Calculated properties

compound	symmetry	case	method	remark	hole mass (harmonic mean over directions) [m_e]
SnCu<sub>2</sub>Cl<sub>6</sub>	#148	ultrathin sheet, N = 2 layers	vdW-DF-cx	-	1.976
RbK2ReO4	I-4	-	DFT-r2SCAN	doubtful	5.461